r2SCAN+SOC gives a lutetium atom occupying a rhodium lattice site (Lu(Rh)) in Ti2Rh (I4/mmm) (1 of 9 replaced) a substitution energy of 3.89 eV.
MACE-MPA-0 (machine-learned potential) gives SrGa2O4 (strontium gallate) (Fd-3m) an incompressibility of 122 GPa.